{"compound": "monoclinic WAs2(100) surface", "space_group": "C2/m, #12", "system": "8.0 Å slab", "method": "r²SCAN", "remark": "doubtful: it includes the strain energy of another functional's geometry", "surface energy [J/m2]": 1.3}
{"compound": "CoNiGeSi", "space_group": "Pmc21", "system": "(010) surface, 17.7 Å film", "method": "MACE-MPA-0 (machine-learned potential)", "surface energy [J/m2]": 2.0}
{"compound": "orthorhombic Al2Ga2SbPAs2", "space_group": "Fmm2, #42", "system": "neutral vacancy on the phosphorus sublattice (V_{P}), 32-atom cell, μ_i = μ_i(pure element)", "method": "DFT-LDA", "remark": "doubtful: it includes the strain energy of another functional's geometry", "formation energy [eV]": 3.6}
{"compound": "ZnTiAs2S8", "space_group": "C2", "method": "MACE-MPA-0+D3(BJ) (machine-learned potential)", "bulk modulus [GPa]": 29}
{"compound": "AsSbSTe2", "space_group": "R3m", "system": "sheet, 2 layers", "method": "PBE+D3", "remark": "doubtful", "ionization energy [eV]": 4.6}
{"compound": "rhombohedral Sn6CuAu5", "space_group": "R-3, #148", "system": "neutral vacancy on the gold sublattice (V_{Au}) (site 3 of 3), 24-atom cell, μ_i = μ_i(pure element)", "method": "r²SCAN", "formation energy [eV]": 0.6}
{"compound": "hexagonal CdSe(11-20) surface", "space_group": "P63/mmc, #194", "system": "4.1 Å slab", "method": "GGA-PBEsol", "surface energy [J/m2]": 0.2}
{"compound": "LuYTa2O8", "space_group": "C2", "system": "N substituting for O (site 1 of 4), 6.25% N", "method": "GGA-PBEsol", "net spin moment of the cell [μB]": 1, "largest spin moment on one atom [μB]": 0.491}
{"compound": "Sn2S3Se", "space_group": "P3m1", "system": "As substituting for Se, 1 in 4", "method": "PBE+D3(BJ)", "substitution energy [eV]": 1.5}
{"compound": "BiSbSeTe2", "space_group": "Pm", "method": "MACE-MPA-0+D3(BJ) (machine-learned potential)", "bulk modulus [GPa]": 34}
{"compound": "MnVC2", "space_group": "P-6m2", "system": "neutral V vacancy, 36-atom cell", "method": "GGA-PBEsol", "density of states within about 0.4 eV of the Fermi level [states/eV per atom]": 0.408}
{"compound": "Li2IrIn", "space_group": "F-43m", "method": "GGA-PBEsol", "lattice constant a [Å]": 6.238}
{"compound": "cubic Gd2O3", "space_group": "Ia-3, #206", "system": "nitrogen at the oxygen position (N_{O}), 1 out of 24", "method": "r2SCAN+D4", "net spin moment of the cell [μB]": 113, "largest spin moment on one atom [μB]": 6.862}
{"compound": "monoclinic Mo4S2SeTe5", "space_group": "Pm, #6", "system": "neutral vacancy on the tellurium sublattice (V_{Te}) (site 5 of 5), 24-atom cell, μ_i = μ_i(pure element)", "method": "r2SCAN+rVV10", "remark": "doubtful: it includes the strain energy of another functional's geometry", "formation energy [eV]": 2.8}
{"compound": "trigonal ordered Ge0.25Si0.75(11-20) surface", "space_group": "P3m1, #156", "system": "3.8-Å-thick slab passivated with hydrogen", "method": "DFT-LDA", "electron affinity [eV]": 2.9}
{"compound": "monoclinic Al3Cu(010) surface", "space_group": "C2/m, #12", "system": "8.4 Å slab", "method": "GGA-PBE", "remark": "doubtful: the k-mesh, or the interpolation on it, may be too coarse", "density of states within about 0.2 eV of the Fermi level [states/eV per atom]": 0.349}
{"compound": "cubic ordered GaAs0.25P0.75", "space_group": "P-43m, #215", "method": "GGA-PBEsol", "computed widest gap near the Fermi level [eV]": 1.119, "computed gap between filled and empty levels [eV]": 1.119, "expt.": "GaAs0.25P0.75 (alloy, F-43m): band gap 2.12 eV (300 K, indirect, single-crystal epitaxial film, optical measurement)"}
{"compound": "tetragonal Ge2SiN4", "space_group": "I-42d, #122", "system": "neutral vacancy on the nitrogen sublattice (V_{N}), 28-atom supercell", "method": "GGA-PBEsol", "computed widest gap near the Fermi level [eV]": 1.010, "computed gap between filled and empty levels [eV]": 0.000}
{"compound": "monoclinic Mn2Cd3Te5", "space_group": "Cm, #8", "system": "arsenic at the tellurium position (As_{Te}) (site 3 of 5), 1 out of 15", "method": "revPBE", "net spin moment of the cell [μB]": 29, "largest spin moment on one atom [μB]": 4.761}
{"compound": "rhombohedral GaTe", "space_group": "R3m, #160", "method": "PBE+D3(BJ)", "lattice constant a [Å]": 4.083, "lattice constant c [Å]": 24.78, "density [g/cm³]": 5.495, "mean distance to the nearest neighbour [Å]": 2.561, "mean spacing of the layers [Å]": 8.259, "expt.": "GaTe (monoclinic, C2/m): density 5.44 g/cm³"}
{"compound": "BiSbSTe2", "space_group": "C2/m", "system": "(010) surface, 6.3 Å film", "method": "GGA-PBE", "mean distance to the nearest neighbour [Å]": 2.708, "distance between the film's outermost nuclei [Å]": 4.434, "shortest distance between two atoms [Å]": 2.483}
{"compound": "tetradymite-type Sb2SeTe2", "space_group": "R-3m, #166", "system": "two-dimensional structure, 3L", "method": "HSE", "ionization energy [eV]": 4.8}
{"compound": "HfZr2TiS8", "space_group": "C222", "method": "WC", "formation energy [eV/atom]": -1.5}
{"compound": "orthorhombic NbTiSi4(110) surface", "space_group": "F222, #22", "system": "4.1 Å slab", "method": "MACE-MPA-0 (machine-learned potential)", "surface energy [J/m2]": 1.9}